First-principles data

| formula | space group | system | method | remark | result |
|---|---|---|---|---|---|
| In4AlP4Sb | R3m | -0.5% uniaxial strain along [0001] | MACE-MPA-0 (machine-learned potential) | - | E_strained − E_unstrained 0.193 meV per atom; stress along the uniaxial loading direction (positive for tension) -0.460 GPa |
| Zn4InAlO7 | P63/mmc | -2.4% uniaxial strain along [1-100], other dimensions held | DFT-r2SCAN | - | E_strained − E_unstrained 5.170 meV per atom; stress along the uniaxial loading direction (positive for tension) -5.988 GPa |
| CaPb3Ge2O8 | C2 | +1% uniaxial strain along [010] | DFT-r2SCAN | - | E_strained − E_unstrained 0.501 meV per atom; stress along the uniaxial loading direction (positive for tension) 1.036 GPa |
| monoclinic BaMg2Si2O7 | C2/c, No. 15 | uniaxial strain ∥ [100]: +2%, transverse dimensions constant | rigid-ion Morse (force field) | - | E_strained − E_unstrained 1.341 meV per atom; stress along the uniaxial loading direction (positive for tension) 1.546 GPa |
| tetragonal Cu4O3 | I41/amd, No. 141 | +0.75% strain applied along the [100] axis | DFT-PBEsol | doubtful | E_strained − E_unstrained 0.195 meV per atom; stress along the uniaxial loading direction (positive for tension) 0.717 GPa |
| PtF4 | I41md | +0.75% uniaxial strain along [110] | DFT-PBEsol | doubtful: the cell may not be fully relaxed | E_strained − E_unstrained -0.090 meV per atom; stress along the uniaxial loading direction (positive for tension) 0.124 GPa |
| orthorhombic WV3O8 | Cmmm, No. 65 | -1% biaxial strain parallel to (001) | PET-OMat-S (machine-learned potential) | - | E_strained − E_unstrained 1.870 meV per atom; mean in-plane stress (negative in compression) -2.776 GPa |
| monoclinic NiGe | C2/m, No. 12 | ε_biax = +1.5% in the (001) plane, all other strains zero | MACE-MPA-0 (machine-learned potential) | - | E_strained − E_unstrained 5.390 meV per atom; mean in-plane stress (negative in compression) 4.046 GPa |
| Ti2ZrSe5Te | P3m1 | +3% biaxial strain in the (0001) plane, other dimensions held | rev-vdW-DF2 | - | E_strained − E_unstrained 14.06 meV per atom; mean in-plane stress (negative in compression) 3.188 GPa |
| orthorhombic Mg2ZnAs2 | Ibam, No. 72 | -1.5% strain applied along the [001] axis | DFT-r2SCAN | - | E_strained − E_unstrained 0.612 meV per atom; stress along the uniaxial loading direction (positive for tension) -0.675 GPa |
| Hf4ZrSe10 | - | free-standing 2D crystal, biaxial strain ε∥ = +0.75% | MACE-MPA-0 (machine-learned potential) | - | E_strained − E_unstrained 1.092 meV per atom; mean in-plane 2D stress (positive = tensile) 0.549 N/m |
| Ruddlesden-Popper Sr2TiO4 | I4/mmm | +1.5% biaxial strain in the (001) plane, other dimensions held | rigid-ion Morse (force field) | - | E_strained − E_unstrained 4.816 meV per atom; mean in-plane stress (negative in compression) 3.545 GPa |